Task: estimate the DFT (r2SCAN) result for orthorhombic Sn$_2$Co$_2$Sc [#59].
Answer: V/N 17.6 Å³/atom